Simulation summary

formula; system; functional; result
gallium mononitride; Nᵢ-Sn_Ga complex, q = 0, point group C1, approximately Cs; DFT-r2SCAN; "nitrogen–nitrogen bond distance in the defect centre 1.570 Å; net spin magnetic moment 0 Bohr magnetons"
aluminium nitride; Nᵢ, Cs geometry, charge q = 0; DFT-r2SCAN; "nitrogen–nitrogen bond distance in the defect centre 1.378 Å; net spin magnetic moment 1 Bohr magnetons"
θ-aluminium oxide; N_O-N_O complex, +2 charge state, O site with coordination number 3, point group Ci (1̄); HSE06 at r²SCAN's lattice; nitrogen–nitrogen bond distance in the defect centre 1.252 Å